With r2SCAN meta-GGA, we obtain for a neutral H interstitial in Sc5Sn2Sb (space group I4/mcm) (32-atom cell, from the pure elements) an E_form of -1.08 eV.

Calculations on a neutral C interstitial in TiTaCu (space group P4/nmm) (24-atom cell, from the pure elements) with vdW-DF2 (remark: doubtful: it includes the strain energy of another functional's geometry) yield an E_form of -0.12 eV.

Calculations on a neutral In-site vacancy (2-fold site) in Rh2ZnIn5 (space group P42/m) (32-atom host supercell, chemical potentials taken from the elemental phases) with PET-OMAD-S (machine-learned potential) yield an E_form of 1.32 eV.

With HSE06 hybrid DFT, we obtain for a neutral Mn vacancy (next to 4 Br and 2 S) in MnBiS2Br (space group C2/m) (30-atom cell, from the pure elements) (remark: not the ground state; doubtful: it includes the strain energy of another functional's geometry) an E_form of 4.54 eV.

Calculations on a neutral Se-site vacancy (site 2 of 5) in Ta2Sn3Se10 (space group P-1) (30-atom host supercell, chemical potentials taken from the elemental phases) with rVV10 yield an E_form of 1.83 eV.

Calculations on a neutral Cr vacancy in Sc2MoCr (space group P4mm) (32-atom cell, from the pure elements) with BEEF-vdW (remark: doubtful: it includes the strain energy of another functional's geometry) yield an E_form of 1.59 eV.

With DFT-LDA, we obtain for a neutral Sc-on-Al antisite in ScTaAl4 (space group F-43m) (24-atom host supercell, chemical potentials taken from the elemental phases) (remark: doubtful: it includes the strain energy of another functional's geometry) an E_form of 1.09 eV.

Calculations on a neutral N-on-C antisite (site 1 of 2) in Zr5C4N (space group Immm) (30-atom host supercell, chemical potentials taken from the elemental phases) with OFR2 (remark: doubtful: it includes the strain energy of another functional's geometry) yield an E_form of -1.98 eV.

Calculations on a neutral Ag-on-Rh antisite in Ba8Rh3Ag (space group R-3m) (24-atom host supercell, chemical potentials taken from the elemental phases) with rev-vdW-DF2 (remark: doubtful: it includes the strain energy of another functional's geometry) yield an E_form of -0.20 eV.

Calculations on a neutral Rh-site vacancy (next to 8 Rh and 4 Ru) in RuRh5Pd2 (space group I4/mmm) (32-atom host supercell, chemical potentials taken from the elemental phases) with r2SCAN meta-GGA yield an E_form of 2.23 eV.

With r2SCAN meta-GGA, we obtain for a neutral B-on-P antisite in BaIr2BP (space group I4mm) (25-atom cell, from the pure elements) an E_form of 1.01 eV.

With r2SCAN+D3(BJ), we obtain for a neutral S-on-Se antisite (site 4 of 4) in W3VS4Se4 (space group Cm) (24-atom host supercell, chemical potentials taken from the elemental phases) an E_form of -0.54 eV.

With MACE-MPA-0+D3(BJ) (machine-learned potential), we obtain for a neutral Al-on-As antisite (site 1 of 3) in Al7P2As3Sb2 (space group R3m) (56-atom host supercell, chemical potentials taken from the elemental phases) an E_form of 2.65 eV.

Calculations on a neutral Pt-on-Mg antisite (next to 4 Mg and 8 Pt) in ordered Mg0.75Zn0.25Pt (space group I4/mmm) (32-atom host supercell, chemical potentials taken from the elemental phases) with MACE-MPA-0 (machine-learned potential) yield an E_form of 1.19 eV.

With r2SCAN+rVV10, we obtain for a neutral Ni-on-Fe antisite (next to 4 B, 8 Co, 2 Fe and 1 Ni) in Fe3Co4NiB4 (space group Cmm2) (36-atom host supercell, chemical potentials taken from the elemental phases) an E_form of -0.02 eV.

With r2SCAN-L, we obtain for a neutral S interstitial in Mo3S3I (space group R-3) (28-atom cell, from the pure elements) (remark: doubtful: it includes the strain energy of another functional's geometry) an E_form of 1.98 eV.